Calculated properties

MgSc6SnN8 (space group P-42m), neutral N vacancy (next to 3 Sc and 1 Sn), 32-atom cell by HSE06 hybrid DFT -> theoretical maximum gap around the Fermi energy 1.627 eV, theoretical ε(lowest unoccupied) − ε(highest occupied) 0.690 eV, total spin magnetic moment of the cell 1 Bohr magnetons, largest on-site spin moment 0.099 Bohr magnetons
palladium zinc oxide Pd3ZnO6 (space group #65), indium substitutional on zinc, 1 in 4 by HSE06 hybrid DFT -> theoretical maximum gap around the Fermi energy 0.996 eV, theoretical ε(lowest unoccupied) − ε(highest occupied) 0.000 eV
aluminum tantalum niobium oxide Al2TaNbO8 (space group #5) by r2SCAN meta-GGA -> theoretical maximum gap around the Fermi energy 3.258 eV, theoretical ε(lowest unoccupied) − ε(highest occupied) 3.258 eV
magnesium scandium bismuth oxide Mg2ScBiO6 (space group #146) by r2SCAN meta-GGA -> theoretical maximum gap around the Fermi energy 2.723 eV, theoretical ε(lowest unoccupied) − ε(highest occupied) 2.577 eV
barium hafnium oxide Ba6HfO8 (space group #225), neutral argon interstitial defect, 30-atom cell by GGA-PBEsol -> theoretical maximum gap around the Fermi energy 2.516 eV, theoretical ε(lowest unoccupied) − ε(highest occupied) 2.516 eV
α-quartz SiO2 (space group #154), iridium substitutional on silicon, 1 in 9 by HSE06 hybrid DFT -> theoretical maximum gap around the Fermi energy 2.369 eV, theoretical ε(lowest unoccupied) − ε(highest occupied) 2.369 eV, total spin magnetic moment of the cell 1 Bohr magnetons, largest on-site spin moment 0.469 Bohr magnetons [lab value: undoped SiO2 (α-quartz, P3121): band gap 8.9 eV]
cubic CaSiO3 perovskite (space group Pm-3m), Pb substituting for Ca, 12.5% Pb by HISS+SOC -> theoretical maximum gap around the Fermi energy 6.596 eV, theoretical ε(lowest unoccupied) − ε(highest occupied) 6.596 eV
chalcopyrite MgGeP2, gallium substitutional on germanium, 1 in 10 by HSE06 hybrid DFT -> theoretical maximum gap around the Fermi energy 2.081 eV, theoretical ε(lowest unoccupied) − ε(highest occupied) 0.000 eV [lab value: undoped MgGeP2 (sphalerite, F-43m): band gap 2.0 eV]
cesium lead indium chloride CsPbInCl6 (space group #149), tin substitutional on indium, 25% Sn by r2SCAN+rVV10 -> theoretical maximum gap around the Fermi energy 1.748 eV, theoretical ε(lowest unoccupied) − ε(highest occupied) 0.470 eV
KH3Cu2P2O8F2 (space group C2/m), neutral P vacancy, 36-atom cell by r2SCANh -> theoretical maximum gap around the Fermi energy 2.183 eV, theoretical ε(lowest unoccupied) − ε(highest occupied) 1.281 eV, total spin magnetic moment of the cell 7 Bohr magnetons, largest on-site spin moment 1.007 Bohr magnetons
potassium scandium bismuth telluride K2ScBiTe4 (space group #10), chlorine substitutional on tellurium (next to 2 Bi, 3 K and 1 Sc), 1 in 16 by GGA-PBEsol -> theoretical maximum gap around the Fermi energy 1.322 eV, theoretical ε(lowest unoccupied) − ε(highest occupied) 0.000 eV
Al7P6As (space group #160), neutral aluminum vacancy (site 7 of 7), 56-atom cell by HSE06 hybrid DFT (remark: doubtful: the moment doesn't fit the electron count, so bands are partly filled on this k-mesh) -> theoretical maximum gap around the Fermi energy 0.850 eV, theoretical ε(lowest unoccupied) − ε(highest occupied) 0.000 eV, total spin magnetic moment of the cell 1.5 Bohr magnetons, largest on-site spin moment 0.317 Bohr magnetons
SnS2 (space group Fd-3m), Fe substituting for Sn, 25% Fe by DD-r2SCANH (remark: doubtful) -> theoretical maximum gap around the Fermi energy 1.037 eV [lab value: undoped SnS2 (P-3m1): band gap 2.2 eV (298 K, direct)]
double perovskite LiLa2MoO6, neutral molybdenum vacancy, 40-atom cell by HSE06 hybrid DFT -> theoretical maximum gap around the Fermi energy 1.529 eV, theoretical ε(lowest unoccupied) − ε(highest occupied) 1.529 eV, total spin magnetic moment of the cell 2 Bohr magnetons
Fr2CdTe2 (space group Ibam), Se substituting for Te, 1 in 12 by DD-r2SCANH -> theoretical maximum gap around the Fermi energy 3.012 eV, theoretical ε(lowest unoccupied) − ε(highest occupied) 3.012 eV
Na10Pd5S9O (space group #1), middle pair by HSE06 hybrid DFT -> theoretical maximum gap around the Fermi energy 2.131 eV, theoretical ε(lowest unoccupied) − ε(highest occupied) 2.131 eV, pairwise interaction energy ΔE_int (positive = repulsive) -0.073 eV